* monoclinic hafnium oxide (#14), defect pair of Ta incorporated on the Hf sublattice and Sc incorporated on the Hf sublattice, charge +1, spin 1/2, about C1 symmetry, nucleus: O with 3 Hf at 2.04 to 2.18 Å, 2.72 Å from the atom with the most spin: DD-PBE0 on HSE06 geometries isotropic hyperfine parameter a for ¹⁷O -9.71 MHz, ¹⁷O anisotropic HFCC A_aniso (A∥ = A_iso + 2A_aniso) -9.70 MHz, N↑ − N↓ in the atom's Voronoi cell 0.055 electrons
* HfZrO4 (HZO) (#7), defect pair of the H interstitial and Y incorporated on the Zr sublattice, polar orthorhombic phase, Hf and Zr in alternate (001) planes, charge +1, spin 1/2, about C1 symmetry, nucleus: O with 2 Hf at 2.06 to 2.33 Å, 1 Zr at 2.20 Å and 1 O at 2.34 Å, 2.34 Å from the atom with the most spin: HSE (remark: a lower, rearranged state exists) isotropic hyperfine parameter a for ¹⁷O -43.6 MHz, ¹⁷O anisotropic HFCC A_aniso (A∥ = A_iso + 2A_aniso) -53.8 MHz, ¹⁷O quadrupolar coupling constant C_Q -5.24 MHz, asymmetry parameter of the electric-field-gradient (EFG) tensor 0.35, N↑ − N↓ in the atom's Voronoi cell 0.331 electrons, site-projected net spin of s character (PAW sphere) 0.008 electrons
* α-Al2O3 (R-3c), interstitial Ir, charge 0, spin 1/2, about C1 symmetry, nucleus: O with 4 Al at 1.90 to 2.00 Å and 1 Ir at 2.48 Å, 2.48 Å from the atom with the most spin: DD-PBE0 on HSE06 geometries (remark: this charge is never the stable one) isotropic hyperfine parameter a for ¹⁷O -50.8 MHz, ¹⁷O anisotropic HFCC A_aniso (A∥ = A_iso + 2A_aniso) -8.29 MHz, N↑ − N↓ in the atom's Voronoi cell 0.057 electrons
* C-type yttrium oxide, Ni incorporated on the Y sublattice, charge -2, spin 1/2, on the Y site with 6 O at a mean 2.28 Å, about C1 symmetry, nucleus: O with 1 Ni at 2.06 Å and 3 Y at 2.22 to 2.29 Å, 2.06 Å from the atom with the most spin: PBEsol on HSE06 geometries isotropic hyperfine parameter a for ¹⁷O -28.1 MHz, ¹⁷O anisotropic HFCC A_aniso (A∥ = A_iso + 2A_aniso) -7.81 MHz, ¹⁷O quadrupolar coupling constant C_Q -3.08 MHz, N↑ − N↓ in the atom's Voronoi cell 0.045 electrons
* baddeleyite (zirconia), defect pair of Hf incorporated on the Zr sublattice and Ge incorporated on the Zr sublattice, charge -1, spin 1/2, about C1 symmetry, nucleus: O with 1 Ge at 1.84 Å, 1 Zr at 2.07 Å and 1 Hf at 2.15 Å, 1.84 Å from the atom with the most spin: PBEsol on HSE06 geometries (remark: this charge is never the stable one) isotropic hyperfine parameter a for ¹⁷O -43.4 MHz, ¹⁷O anisotropic HFCC A_aniso (A∥ = A_iso + 2A_aniso) -12.8 MHz, ¹⁷O quadrupolar coupling constant C_Q -3.59 MHz, N↑ − N↓ in the atom's Voronoi cell 0.079 electrons
* beta-gallium oxide (#12), defect pair of interstitial Ga and N incorporated on the O sublattice, charge +1, spin 1/2, on the O site with 3 Ga at a mean 1.87 Å, about Cs symmetry, nucleus: O with 3 Ga at 1.81 to 1.94 Å, 4.41 Å from the atom with the most spin, mean of 4 alike: PBEsol on HSE06 geometries (remark: this charge is never the stable one) isotropic hyperfine parameter a for ¹⁷O -9.31 MHz, ¹⁷O anisotropic HFCC A_aniso (A∥ = A_iso + 2A_aniso) -0.36 MHz, ¹⁷O quadrupolar coupling constant C_Q 5.22 MHz, N↑ − N↓ in the atom's Voronoi cell 0.004 electrons
* HfSiO4 (I41/amd), Y on Hf's site next to interstitial H, charge -1, spin 1/2, about C1 symmetry, nucleus: O with 1 Si at 1.63 Å, 1 Hf at 2.09 Å and 1 Y at 2.41 Å, 1.9 Å from the atom with the most spin: PBEsol on HSE06 geometries (remark: this charge is never the stable one) isotropic hyperfine parameter a for ¹⁷O -51.8 MHz, ¹⁷O anisotropic HFCC A_aniso (A∥ = A_iso + 2A_aniso) -23.2 MHz, ¹⁷O quadrupolar coupling constant C_Q -2.84 MHz, N↑ − N↓ in the atom's Voronoi cell 0.139 electrons
* rutile germanium dioxide (#136), Zn incorporated on the Ge sublattice, charge +1, spin 3/2, about C2h symmetry, nucleus: O with 3 Ge at 1.87 to 1.92 Å, 2.54 Å from the atom with the most spin, mean of 4 alike: PBEsol on HSE06 geometries (remark: another electronic state than HSE06's; not a gapped ground state in this method) isotropic hyperfine parameter a for ¹⁷O -1.23 MHz, ¹⁷O anisotropic HFCC A_aniso (A∥ = A_iso + 2A_aniso) -3.52 MHz, ¹⁷O quadrupolar coupling constant C_Q 6.70 MHz, N↑ − N↓ in the atom's Voronoi cell 0.062 electrons
* zircon-type ZrSiO4, defect pair of the O vacancy and F incorporated on the O sublattice, charge -2, spin 1/2, about Cs symmetry, nucleus: O with 1 Si at 1.73 Å and 2 Zr at 2.10 to 2.23 Å, 3.89 Å from the atom with the most spin, mean of 2 alike: DD-PBE0 on HSE06 geometries isotropic hyperfine parameter a for ¹⁷O -16.2 MHz, ¹⁷O anisotropic HFCC A_aniso (A∥ = A_iso + 2A_aniso) -1.18 MHz, ¹⁷O quadrupolar coupling constant C_Q -2.86 MHz, N↑ − N↓ in the atom's Voronoi cell 0.010 electrons
* bixbyite indium oxide (#206), Br incorporated on the O sublattice, charge +2, spin 1/2, about C1 symmetry, nucleus: O with 4 In at 2.27 to 2.54 Å and 1 Br at 2.36 Å, with the most spin: PBEsol on HSE06 geometries isotropic hyperfine parameter a for ¹⁷O -41.9 MHz, ¹⁷O anisotropic HFCC A_aniso (A∥ = A_iso + 2A_aniso) -74.3 MHz, ¹⁷O quadrupolar coupling constant C_Q -7.13 MHz, N↑ − N↓ in the atom's Voronoi cell 0.475 electrons
* tetragonal strontium titanate, defect pair of the H interstitial and Al incorporated on the Ti sublattice, charge +1, spin 1/2, about C1 symmetry, nucleus: O with 1 Al at 1.89 Å, 1 Ti at 2.17 Å and 2 Sr at 2.67 to 2.81 Å, with the most spin: r2SCAN on HSE06 geometries (remark: some of the distortion may be the host's own; in a test radical the isotropic part was over 25% off the all-electron value) isotropic hyperfine parameter a for ¹⁷O -66.9 MHz, ¹⁷O anisotropic HFCC A_aniso (A∥ = A_iso + 2A_aniso) -72.4 MHz
* MgO (magnesium oxide), Fe incorporated on the Mg sublattice, charge -1, spin 3/2, about D2h symmetry, nucleus: O with 5 Mg at 2.00 to 2.08 Å and 1 Fe at 2.23 Å, 2.23 Å from the atom with the most spin, mean of 4 alike: DD-PBE0 on HSE06 geometries isotropic hyperfine parameter a for ¹⁷O -10.8 MHz, ¹⁷O anisotropic HFCC A_aniso (A∥ = A_iso + 2A_aniso) -1.66 MHz, N↑ − N↓ in the atom's Voronoi cell 0.021 electrons
* α-quartz silica, defect pair of the Li interstitial and C incorporated on the O sublattice, charge 0, spin 1/2, about C1 symmetry, nucleus: O with 2 Si at 1.61 to 1.62 Å, 2.8 Å from the atom with the most spin: PBEsol on HSE06 geometries isotropic hyperfine parameter a for ¹⁷O -2.04 MHz, ¹⁷O anisotropic HFCC A_aniso (A∥ = A_iso + 2A_aniso) -5.87 MHz, ¹⁷O quadrupolar coupling constant C_Q -4.90 MHz, N↑ − N↓ in the atom's Voronoi cell 0.034 electrons